DFT results

| formula | symmetry | case | method | result |
|---|---|---|---|---|
| W$_{2}$MoSi$_{6}$ | C222, orthorhombic | (001) slab, 6.6 Å thick film | HSE06+D3(BJ)-ATM | calculated band gap E$_{g}$ 0.00 eV |
| delafossite AuAlO$_{2}$ | R$\bar{3}$m, rhombohedral | (11$\bar{2}$0) slab, 8.7 Å thick film | DFT-PBE | E$_{vac}$ − E$_{CBM}$ 3.82 eV |
| ScVSi$_{2}$ | Pmc2$_{1}$, orthorhombic | - | DFT-PBEsol | lattice constant a 3.639 angstrom; lattice constant b 5.023 angstrom; unit-cell parameter c 6.536 angstrom; theoretical density 4.227 g/cm3; mean nearest-neighbour (NN) spacing 2.470 angstrom; shortest interatomic distance 2.371 angstrom |
| Pb$_{4}$S$_{2}$SeTe | R3m, rhombohedral | neutral Se on the Te site, 32-atom supercell, elemental reference states | MACE-MPA-0 (machine-learned potential) | formation energy -0.27 eV |